DFT results

[r2SCAN+rVV10] ReMn2H6 (rhenium manganese hydride) (Fm-3m): cell volume per atom = 7.7 Å³ per atom